DFT (r2SCAN) predicts that Zr4Mn6InGa (space group P-3m1) has a bulk modulus B0 of 85 GPa.